Calculations on SrAlGaPo₄ (I222, orthorhombic) with r2SCAN yield a theoretical smallest direct gap of 0.931 eV.
With PBEsol, we obtain for Sc₂AlN₃ (Immm, orthorhombic) (under 10 GPa pressure) a theoretical smallest direct gap of 1.413 eV.
With HSE06, we obtain for LiTlGeF₆ (P312, trigonal) a theoretical smallest direct gap of 6.578 eV.
With HSE06+D3, we obtain for AgHS (Aem2, orthorhombic) a theoretical smallest direct gap of 3.603 eV.